Computed values

Formula; Symmetry; Functional; Remark; net magnetization [μB/atom]
CsAs₂Cl₇; Pnma; r²SCAN; -; 0.0
AgNbO₃; Fd3̄m; r²SCAN; -; 0.0
Nb3Ge5; I-42m; r²SCAN; -; 0.0
ZrRuO₄; Pca2₁; r²SCAN; -; 0.0
MgAl₂SnO₆; P1; r²SCAN; -; 0.0
CrP₂N₅; P1; r²SCAN+rVV10; the magnetic order is undecided; 0.4
Au₂GeSiP₂; P1; r²SCAN+rVV10; -; 0.0
ZnGe(NH₃)₂S₃; R3; HSE06; -; 0.0
LiMnOs3; Pbcm; r²SCAN; -; 0.0
MgMnO₃; R3̄; r²SCAN+U; -; 0.6
Ni₃VO₅; P1̄; r²SCAN+U; -; 0.3
ScNiSi₃; Cmmm; r²SCAN; -; 0.0